Simulation summary

formula  case  theory  remark  encounter complex energy relative to the infinitely separated molecule and glass [eV]
glassy GeS2  reaction Ge-S + HBr → Ge-Br + H-S of one molecule with one Ge-S bond, at one 2.22 Å bond picked as typical, with the attacked Ge bonded to 4 S, and the leaving S to 2 Ge at an angle of 106° to the bond  r2SCAN+rVV10  not checked against measurements; a learned potential made the glass  -0.34
amorphous Si44O66 (SiOₓ, x = 1.5)  reaction Si-Si + HCl → Si-Cl + H-Si of one molecule with one Si-Si bond, at one 2.37 Å bond picked as typical, with the attacked Si bonded to 3 O and 1 Si, and the leaving Si to 2 O and 2 Si at angles of 99°, 109° and 117° to the bond  r2SCAN+rVV10  not checked against measurements; the glass is a bond-switching model  0.80
glassy GeSe  reaction Ge-Ge + NH3 → Ge-NH2 + H-Ge of one molecule with one Ge-Ge bond, at one 2.5 Å bond picked for a low transition state and for a low product, with the attacked Ge bonded to 3 Se and 1 Ge, and the leaving Ge to 4 Ge at angles of 82°, 107° and 112° to the bond  r2SCAN+rVV10  not checked against measurements; a learned potential made the glass  -0.09
amorphous SiO2 (low density)  reaction Si-O + HCl → Si-Cl + H-O of one molecule with one Si-O bond, at one 1.64 Å bond picked for a low product, with the attacked Si bonded to 4 O, and the leaving O to 2 Si at an angle of 134° to the bond  r2SCAN on r2SCAN+rVV10 geometries  not checked against measurements; the glass is a bond-switching model  -0.14
glassy As2Se3  reaction As-As + HF → As-F + H-As of one molecule with one As-As bond, at one 2.51 Å bond picked as typical, with the attacked As bonded to 2 Se and 1 As, and the leaving As to 2 Se and 1 As at angles of 94° and 101° to the bond  r2SCAN+rVV10  not checked against measurements; a learned potential made the glass  -0.30
low-k organosilicate glass (SiCOH) with a 1:3 CH3:Si ratio (Si30C10O55H30 supercell)  reaction Si-CH3 + HBr → Si-Br + CH4 of one molecule with one Si-CH3 bond, at one 1.83 Å bond picked as typical, with the attacked Si bonded to 3 O and 1 C, and the leaving C to 3 H and 1 Si at angles of 109°, 111° and 112° to the bond  rev-vdW-DF2 on r2SCAN+rVV10 geometries  not checked against measurements; the glass is a bond-switching model  -0.19
glassy phosphosilicate network of composition Si32P4O74 with 0.125 P atoms per Si  reaction P=O + HCl → P(Cl)-OH of one molecule with one P=O bond, at one 1.45 Å bond picked as typical, with the attacked P bonded to O at 1.45, O at 1.55, O at 1.55 and O at 1.59 Å, and the double bond's O to 1 P  r2SCAN+rVV10  not checked against measurements; the glass is a bond-switching model  -0.35
silicon-rich amorphous SiN:H network in which H makes up 13% of the atoms (Si52N56H16 cell)  reaction Si-H + HCl → Si-Cl + H2 of one molecule with one Si-H bond, at one 1.49 Å bond picked as typical, with the attacked Si bonded to 1 H, 1 N and 2 Si, and the leaving H to 1 Si  r2SCAN on r2SCAN+rVV10 geometries  not checked against measurements; the glass is a bond-switching model  0.21
glassy MgSiO3  reaction Si-O + HBr → Si-Br + H-O of one molecule with one Si-O bond, at one 1.64 Å bond picked for a low transition state, with the attacked Si bonded to 4 O, and the leaving O to 2 Si and 1 Mg at angles of 124° and 130° to the bond  r2SCAN on r2SCAN+rVV10 geometries  not checked against measurements; a learned potential made the glass; other bonds change too; the search is unsure in glasses with a metal  1.32
BPSG oxide with atomic ratios B/Si = 3/14 and P/Si = 2/14 (simulation cell Si28B6P4O75)  reaction P-O + CH3OH → P-OCH3 + H-O of one molecule with one P-O bond, at one 1.57 Å bond picked as typical, with the attacked P bonded to 4 O, and the leaving O to 1 P and 1 Si at an angle of 163° to the bond  r2SCAN+rVV10  not checked against measurements; the glass is a bond-switching model  -0.67
glassy TiSi2O6  reaction Si-O + NH3 → Si-NH2 + H-O of one molecule with one Si-O bond, at one 1.64 Å bond picked for a low transition state, with the attacked Si bonded to 4 O, and the leaving O to 1 Si and 1 Ti at an angle of 140° to the bond  r2SCAN on r2SCAN+rVV10 geometries  not checked against measurements; a learned potential made the glass; other bonds change too; the search is unsure in glasses with a metal  -0.99
amorphous Hf2Si2O5N2  reaction Si-N + H2 → Si-H + H-N of one molecule with one Si-N bond, at one 1.71 Å bond picked for a low transition state, with the attacked Si bonded to 2 O and 2 N, and the leaving N to 1 Si and 3 Hf at angles of 84°, 123° and 134° to the bond  rev-vdW-DF2 on r2SCAN+rVV10 geometries  not checked against measurements; a learned potential made the glass; the search is unsure in glasses with a metal  0.14
glassy ZrO2  reaction Zr-O + H2S → Zr-SH + H-O of one molecule with one Zr-O bond, at one 1.96 Å bond picked for a low product, with the attacked Zr bonded to 6 O, and the leaving O to 2 Zr at an angle of 146° to the bond  r2SCAN+rVV10  not checked against measurements; a learned potential made the glass; other bonds change too; the search is unsure in glasses with a metal  0.79
glassy Si4O5N2  reaction Si-N + HBr → Si-Br + H-N of one molecule with one Si-N bond, at one 1.62 Å bond picked for a low transition state, with the attacked Si bonded to 4 N, and the leaving N to 2 Si at an angle of 142° to the bond  PBE0-D3(BJ) on r2SCAN+rVV10 geometries  not checked against measurements; a learned potential made the glass  -0.46
glassy La2Si2O7  reaction Si-O + NH3 → Si-NH2 + H-O of one molecule with one Si-O bond, at one 1.61 Å bond picked as typical, with the attacked Si bonded to 4 O, and the leaving O to 1 Si and 2 La at angles of 95° and 139° to the bond  r2SCAN on r2SCAN+rVV10 geometries  not checked against measurements; a learned potential made the glass; other bonds change too; the search is unsure in glasses with a metal  0.38
glassy LaAlO3  reaction Al-O + CH3OH → Al-OCH3 + H-O of one molecule with one Al-O bond, at one 1.78 Å bond picked for a low transition state and for a low product, with the attacked Al bonded to 4 O, and the leaving O to 3 Al and 1 La at angles of 91°, 92° and 175° to the bond  r2SCAN on r2SCAN+rVV10 geometries  not checked against measurements; a learned potential made the glass; the search is unsure in glasses with a metal  0.56
glassy WO3  reaction W-O + HBr → W-Br + H-O of one molecule with one W-O bond, at one 1.69 Å bond picked as typical, with the attacked W bonded to 5 O, and the leaving O to 1 W  PBE0-D3(BJ) on r2SCAN+rVV10 geometries  not checked against measurements; a learned potential made the glass; its cells are open ones, with large voids; the search is unsure in glasses with a metal  -0.51
glassy SnO2  reaction Sn-O + H2 → Sn-H + H-O of one molecule with one Sn-O bond, at one 2.05 Å bond picked for a low transition state, with the attacked Sn bonded to 5 O, and the leaving O to 3 Sn at angles of 102° and 131° to the bond  r2SCAN+rVV10  not checked against measurements; a learned potential made the glass; other bonds change too; the search is unsure in glasses with a metal  0.35